| compound | system | theory | remark | result |
|---|---|---|---|---|
| amorphous SiO₂ with 4.1 OH groups/nm² | Nb atom (bonded to 5 Cl, and to O of the surface) of intact adsorbed NbCl5, coverage = 0.69/nm2 | PBEsol ΔSCF on r2SCAN+rVV10 geometries | its lab check passed, but had no case like this; one small patch, and a learned potential made the glass; the surface is metastable, as it has a lower form; its calibration, in a metal, may not carry over; less sure for a transition metal in a compound | Nb 3d5/2 XPS binding energy referred to the vacuum level of the surface before adsorption and calibrated to a single measured peak 213.15 eV |
| bare Ru(0001) | Nb atom (bonded to 5 Cl, and to 3 Ru of the surface) of intact adsorbed NbCl5, coverage 0.99 per nm² | RPBE ΔSCF on r2SCAN+rVV10 geometries | its lab check passed, but had no case like this; its calibration, in a metal, may not carry over; less sure for a transition metal in a compound | binding energy E_b of the niobium 3d5/2 level with respect to the Fermi energy after calibration to one experimental line 204.14 eV |
| bare, unpassivated (110) RuAl | Nb atom (in Cl3Nb; bonded to 3 Cl, and to 2 Ru and 2 Al of the surface) of reacted NbCl5 (split into Cl3Nb (on Al and Ru) and 2 × Cl (on Al and Ru)), coverage = 1.00/nm2 | RPBE ΔSCF on r2SCAN+rVV10 geometries | its lab check passed, but had no case like this; its calibration, in a metal, may not carry over; other products may be lower; less sure for a transition metal in a compound | binding energy E_b of the niobium 3d5/2 level with respect to the Fermi energy after calibration to one experimental line 204.34 eV |